Calculated properties

Formula; Case; Method; Remark; ¹⁷O NMR quadrupolar coupling parameter C_Q [MHz]
a-In-Ga-O (cation ratio In:Ga = 1:2); "O atom (bonded to 3 Ga; 2.95 Å from the defect) at an O vacancy (charge 0; the missing O was bonded to 1 In and 3 Ga; nearest metals Ga at 1.6 Å, Ga at 1.7 Å, Ga at 2.3 Å, In at 2.7 Å and Ga at 3.2 Å)"; HSE06 on r2SCAN geometries; "such values missed their lab check; a learned potential made the glass"; 5.77
a-In-Ga-O (cation ratio In:Ga = 1:1); O atom (bonded to 1 In and 2 Ga at 1.81 to 2.14 Å), quenched structure 6, no defects; HSE06 on r2SCAN geometries; "such values missed their lab check; a learned potential made the glass; the sign means little, as η is near 1"; 4.84